Compound & Symmetry & Case & Theory & Remark & Result \\
\hline
Mg3TiRh4 & P4/mmm, no. 123 & +3.6% [001] uniaxial strain, lateral dimensions fixed & DFT (PBEsol) & - & N(E) within ~0.2 eV of EF 0.399 states/eV per atom; tension-positive uniaxial stress 6.791 GPa \\
FeCl2F6 & R-3, no. 148 & - & DFT-LDA & doubtful: the average over energy may be far from the value at the Fermi level itself, and can even change the other way & N(E) within ~0.2 eV of EF 0.518 states/eV per atom \\
Ta3W2Nb3 & Imm2, no. 44 & - & r2SCAN meta-GGA & - & N(E) within ~0.2 eV of EF 1.039 states/eV per atom \\
Y2RePt3Si4 & P-4m2, no. 115 & under biaxial strain of +4.5% in the (001) plane & r2SCAN+SOC & - & N(E) within ~0.2 eV of EF 0.376 states/eV per atom; energy difference ΔE with respect to the unstrained lattice 52.69 meV per atom; ⟨σ∥⟩ (tension positive) 10.61 GPa \\
Sb2AuTe4 & P3m1 & - & DFT-LDA & - & N(E) within ~0.2 eV of EF 0.514 states/eV per atom \\
RuCoPtAl & F-43m, no. 216 & - & DFT-LDA & - & N(E) within ~0.2 eV of EF 1.040 states/eV per atom; mean magnitude of the group velocity on the Fermi surface 1.772 10⁵ m/s; DOS spin polarization near EF 14.04 %; maximum atom-resolved spin moment 1.190 Bohr magnetons \\
NiAs-type AlAs & - & under biaxial strain of +1% in the (0001) plane & r2SCAN+D3(BJ) & - & N(E) within ~0.2 eV of EF 0.130 states/eV per atom; energy difference ΔE with respect to the unstrained lattice 1.965 meV per atom; ⟨σ∥⟩ (tension positive) 1.893 GPa \\
La2Ni4CuSi3 & P-4m2, no. 115 & under biaxial strain of -1% in the (110) plane & DFT (PBEsol) & - & N(E) within ~0.2 eV of EF 0.685 states/eV per atom; energy difference ΔE with respect to the unstrained lattice 0.794 meV per atom; ⟨σ∥⟩ (tension positive) -1.019 GPa \\
Au7Li & I4/mmm, no. 139 & - & HSE06 hybrid DFT & - & N(E) within ~0.2 eV of EF 0.252 states/eV per atom; Hill-averaged shear modulus GH 28.08 GPa; Young's modulus (Voigt–Reuss–Hill average) 78.53 GPa; elastic stiffness coefficient c11 154.0 GPa; elastic stiffness coefficient c12 117.2 GPa; elastic stiffness coefficient c13 116.6 GPa \\
TaZnGa2 & P4/mmm & - & BEEF-vdW & - & N(E) within ~0.2 eV of EF 0.520 states/eV per atom \\
La2Au6Si & P-3m1, no. 164 & - & vdW-DF3-opt2 & - & N(E) within ~0.2 eV of EF 0.475 states/eV per atom \\
Hf4C3O & R-3m & - & HSE06 hybrid DFT & - & N(E) within ~0.2 eV of EF 0.230 states/eV per atom \\